Computed values

bixbyite In₂O₃, point defect Pd_In, charge 0, spin 1/2, on the In site with 6 O at a mean 2.18 Å, about Ci symmetry, nucleus: In with 6 O at 2.12 to 2.23 Å, 3.81 Å from the atom with the most spin, mean of 2 alike by r²SCAN on HSE06 geometries => indium-115 quadrupole coupling constant eQV_zz/h -115 MHz, site spin magnetisation (Voronoi-cell integration) 0.001 electrons